First-principles data

compound; space group; system; theory; electron work function [eV]
(010) orthorhombic osmium diboride surface; -; -; r²SCAN+rVV10; 5.3
PrNi2As2; P4/nmm; (101) surface, no spin; r²SCAN; 3.1
(212) Ir1 Ru2 W1 surface; P4/mmm; -; r²SCAN; 4.7
(001) Cu2 Ni1 Sr3 surface; Cmcm; spin-restricted; r²SCAN; 2.7
(111) Ge2 Sr5 surface; C2/c; -; r²SCAN; 2.6
(310) Hf1 S1 Zr2 surface; P42/n; -; r²SCAN; 3.3
IrPt3Sn4; P-3m1; (11-20) surface; r²SCAN; 4.7
(001) Ga4 La3 Ra1 surface; Pmmn; -; r²SCAN+rVV10; 2.1
Hf4TaN4; I4/m; (310) surface; r²SCAN; 2.7
(110) thorium monosilicide surface; I41/amd; -; r²SCAN+rVV10; 3.4
BaAl4; I4/mmm; (101) surface; r²SCAN; 2.4
(100) As1 Ni1 Zn1 surface; P-43m; spin-restricted; r²SCAN; 4.5
(112) Au2 Ca1 Ge2 surface; I4/mmm; -; r²SCAN; 4.4
(331) face-centered cubic actinium surface; -; -; r²SCAN; 2.8
(10-10) CrSi2-type tantalum digermanide surface; -; -; r²SCAN; 4.3
Ti2Si; Immm; (051) surface; r²SCAN; 4.2